| formula | space group | system | method | remark | result |
|---|---|---|---|---|---|
| zircon-type hafnium silicate | - | Co on the Hf site, charge +1, spin 3, about C1 symmetry, nucleus: Co with 5 O at 1.93 to 2.13 Å, part of the defect and with the most spin | PBEsol on HSE06 geometries | not checked against measurements; a lower, rearranged state exists; the ground state is unsure | quadrupolar coupling constant CQ of ⁵⁹Co 57.0 MHz |
| monoclinic ZrO2 | P21/c | Co on Zr's site, charge -1, spin 2, about C1 symmetry, nucleus: Co with 5 O at 1.89 to 2.30 Å, part of the defect and with the most spin | HSE06 | not checked against measurements | quadrupolar coupling constant CQ of ⁵⁹Co 186 MHz; η 0.43 |